Simulation summary

compound & space group & system & method & energy relative to the unstrained cell [meV/atom] & uniaxial stress, positive in tension [GPa] \\
\hline
Zr2TiS4Se2 & P3m1 & +3% uniaxial strain along [11-20], other dimensions held & SevenNet-l3i5+D3(BJ) (machine-learned potential) & 6.739 & 3.235 \\
Ta$_{3}$Ni$_{4}$ & I4/mmm, tetragonal & +1% [100] uniaxial strain & MACE-MPA-0 (machine-learned potential) & 0.458 & 1.061 \\